First-principles data

Crystal, System, Functional, Remark, Result
amorphous SiO2 with 4.1 OH per nm², "reaction O-H* + O-B(OH)2* → (O)2B(OH)* + H2O (condensation; following O-H* + BCl3 → O-BCl2* + HCl and then O-BCl2* + H2O → O-BCl(OH)* + HCl and then O-BCl(OH)* + H2O → O-B(OH)2* + HCl; the grafted B is bonded to one O of the surface), 1.45 nm² cell", r2SCAN+rVV10, not checked against measurements; one patch of a glass that a learned potential made, activation barrier 0.75 eV; reverse barrier (from the adsorbed products) 0.90 eV
"bare Si(100), with buckled dimers (p(2×2))", "reaction Ti(NMe2)4 → Ti(NMe2)3* + NMe2* (dissociative adsorption), lateral cell area of 1.18 nm²", RPBE//r2SCAN+rVV10, r2SCAN+rVV10 missed its lab check on barriers; a lower path may exist; crowded by its periodic images, activation barrier (from the adsorbed state) 0.33 eV
Ge(111)-H surface, "reaction GeH3SiH3(g) + H* → GeH3* + SiH4(g) (exchange with a surface group; the molecule's Ge atom gives one of its own H atoms to the leaving group, and takes the surface's) at a surface Ge atom, lateral cell area of 1.25 nm²", ωB97M-V//r2SCAN+rVV10 with a CCSD(T) cluster correction, not checked against measurements, "activation barrier (from the adsorbed state) 1.60 eV; transition-state energy (relative to the separated reactants) 1.31 eV; reverse barrier (from the adsorbed products) 1.98 eV; overall barrier (largest rise from any state to a later one, desorption included) 1.60 eV"